{"compound": "cubic Y6Al2O", "space_group": "Fm-3m", "method": "DFT (r2SCAN)", "DOS within ~0.2 eV of EF [states/eV per atom]": 0.862}
{"compound": "tetragonal SrAgZnSi2", "space_group": "I-4m2", "system": "(100) surface plane, 8.5 Å thick film", "method": "r2SCAN+D3(BJ)", "DOS within ~0.2 eV of EF [states/eV per atom]": 0.348}
{"compound": "ZrAuAl2", "space_group": "Cmcm", "system": "(100) surface, 10.2 Å film", "method": "rMS-RPBEl", "DOS within ~0.2 eV of EF [states/eV per atom]": 0.606}
{"compound": "tetragonal Sc5Ni4Zn", "space_group": "P4/mmm", "system": "(101) surface plane, 12.4 Å thick film", "method": "DFT (LDA)", "remark": "doubtful", "DOS within ~0.2 eV of EF [states/eV per atom]": 0.796}
{"compound": "Ca5Au4In", "space_group": "P4/mmm", "method": "DFT (r2SCAN)", "DOS within ~0.2 eV of EF [states/eV per atom]": 0.574}
{"compound": "tetragonal YTaAl", "space_group": "P4/nmm", "method": "r2SCAN+SOC", "DOS within ~0.2 eV of EF [states/eV per atom]": 0.634}
{"compound": "tetragonal AuAgIn", "space_group": "I4mm", "system": "(110) surface plane, 7.6 Å thick film", "method": "r2SCAN+SOC", "DOS within ~0.2 eV of EF [states/eV per atom]": 0.365}
{"compound": "SrPtZn", "system": "(10-10) surface slab, thickness ≈ 12 Å, indices referred to the ordered cell", "method": "MS-B86bl", "DOS within ~0.2 eV of EF [states/eV per atom]": 0.295}
{"compound": "Pt6Ni2Al", "system": "(001) film, about 8 Å thick (on the ordered crystal's own axes), with Pd for the outermost Pt", "method": "DFT (PBEsol)", "DOS within ~0.2 eV of EF [states/eV per atom]": 1.299, "spin polarization P close to the Fermi level [%]": -19.72, "largest on-site spin moment [Bohr magnetons]": 0.399}
{"compound": "Sc5Co2In4", "space_group": "Pbam", "system": "(100) surface, 3.7 Å film", "method": "hybrid DFT (HSE06)", "DOS within ~0.2 eV of EF [states/eV per atom]": 0.508, "spin polarization P close to the Fermi level [%]": 14.38, "largest on-site spin moment [Bohr magnetons]": 1.041}
{"compound": "Ti2Co7", "system": "(001) surface slab, thickness ≈ 12 Å", "method": "vdW-DF-C09", "DOS within ~0.2 eV of EF [states/eV per atom]": 1.340, "spin polarization P close to the Fermi level [%]": -44.26, "largest on-site spin moment [Bohr magnetons]": 1.473}
{"compound": "Hf2PtAu", "space_group": "P21/m", "system": "(001) surface, 12.6 Å film", "method": "DFT (r2SCAN)", "DOS within ~0.2 eV of EF [states/eV per atom]": 0.558}
{"compound": "monoclinic AgAl", "space_group": "C2/m", "system": "(100) surface plane, 4.1 Å thick film", "method": "DFT (PBEsol)", "remark": "doubtful", "DOS within ~0.2 eV of EF [states/eV per atom]": 0.475}
{"compound": "tetragonal La6ZnIn", "space_group": "I4/mmm", "method": "DFT (PBEsol)", "DOS within ~0.2 eV of EF [states/eV per atom]": 1.201, "Voigt–Reuss–Hill shear modulus [GPa]": 18.58, "Young's modulus E in the Hill approximation [GPa]": 47.30, "elastic stiffness coefficient c11 [GPa]": 56.36, "elastic stiffness coefficient c12 [GPa]": 15.58, "elastic stiffness coefficient c13 [GPa]": 31.48}
{"compound": "rhombohedral TaRh3", "space_group": "R-3m", "system": "(0001) surface plane, 4.4 Å thick film", "method": "r2SCAN+SOC", "DOS within ~0.2 eV of EF [states/eV per atom]": 1.019}
{"compound": "VBiO3", "space_group": "Pnma", "system": "(100) surface, 8.4 Å film", "method": "DFT (PBEsol)", "DOS within ~0.2 eV of EF [states/eV per atom]": 0.505, "spin polarization P close to the Fermi level [%]": 74.17, "largest on-site spin moment [Bohr magnetons]": 1.495}
{"compound": "tetragonal Hf4NbC2N3", "space_group": "I4mm", "method": "DFT (r2SCAN)", "DOS within ~0.2 eV of EF [states/eV per atom]": 0.312}
{"compound": "monoclinic SrSb2", "space_group": "P21/m", "method": "WC", "DOS within ~0.2 eV of EF [states/eV per atom]": 0.247}
{"compound": "RhPdZnGa", "system": "(110) surface slab, approximately 8 Å thick, with Al on the outermost Ga sites", "method": "SCAN+rVV10", "remark": "doubtful", "DOS within ~0.2 eV of EF [states/eV per atom]": 0.359}
{"compound": "BaPt2Zn4", "space_group": "P42/mnm", "system": "(100) surface, 7.9 Å film", "method": "r2SCAN+D3(BJ)", "DOS within ~0.2 eV of EF [states/eV per atom]": 0.346}
{"compound": "Mn2Ga2Sn", "space_group": "P-3m1", "system": "(0001) surface, 9.9 Å film", "method": "optPBE-vdW", "DOS within ~0.2 eV of EF [states/eV per atom]": 0.859, "spin polarization P close to the Fermi level [%]": -46.81, "largest on-site spin moment [Bohr magnetons]": 3.166}
{"compound": "tetragonal Y3Pd2Al", "space_group": "P4/mmm", "system": "(110) surface plane, 4.9 Å thick film", "method": "MS-B86bl", "DOS within ~0.2 eV of EF [states/eV per atom]": 0.649}
{"compound": "ScPd", "system": "(110) surface slab, approximately 9 Å thick, with Zr on the outermost Sc sites", "method": "mBEEF", "DOS within ~0.2 eV of EF [states/eV per atom]": 0.805}
{"compound": "hexagonal Sc3Zn4Si2", "space_group": "P-62m", "system": "(10-10) surface plane, 5.6 Å thick film", "method": "hybrid DFT (HSE06)", "DOS within ~0.2 eV of EF [states/eV per atom]": 0.337}
{"compound": "Co4PdNi", "space_group": "P3m1", "system": "(11-20) surface, 7.6 Å film", "method": "DFT (PBEsol)", "DOS within ~0.2 eV of EF [states/eV per atom]": 1.074, "spin polarization P close to the Fermi level [%]": -73.41, "largest on-site spin moment [Bohr magnetons]": 1.980}
{"compound": "MgNb2Ir2", "space_group": "P4/mbm", "method": "HSEsol", "DOS within ~0.2 eV of EF [states/eV per atom]": 0.498}
{"compound": "tetragonal Ti4Nb4Rh", "space_group": "I4/mmm", "system": "(110) surface plane, 13.6 Å thick film", "method": "rev-vdW-DF2", "DOS within ~0.2 eV of EF [states/eV per atom]": 1.370}
{"compound": "orthorhombic Ni2GaGe2", "space_group": "Pmmn", "method": "DFT (PBEsol)", "DOS within ~0.2 eV of EF [states/eV per atom]": 0.357, "Voigt–Reuss–Hill shear modulus [GPa]": 45.67, "Young's modulus E in the Hill approximation [GPa]": 122.8, "Poisson's ratio νH in the Hill approximation": 0.345, "longitudinal wave velocity of the polycrystalline aggregate [km/s]": 4.918, "transverse sound velocity vt of the polycrystalline aggregate [km/s]": 2.395}
{"compound": "tetragonal LaCuAlSi2", "space_group": "I-4m2", "system": "(100) surface plane, 6.1 Å thick film", "method": "DFT (PBEsol)", "DOS within ~0.2 eV of EF [states/eV per atom]": 0.521}
{"compound": "Ti3Ir2Pd", "space_group": "P4/mmm", "system": "(101) surface, 11.1 Å film", "method": "MGGAC", "DOS within ~0.2 eV of EF [states/eV per atom]": 0.788}
{"compound": "V2WRh", "space_group": "P4/mmm", "method": "DFT (LDA)", "DOS within ~0.2 eV of EF [states/eV per atom]": 1.070}
{"compound": "monoclinic Hf3WC4", "space_group": "C2/m", "system": "(010) surface plane, 8.0 Å thick film", "method": "HISS", "DOS within ~0.2 eV of EF [states/eV per atom]": 0.225}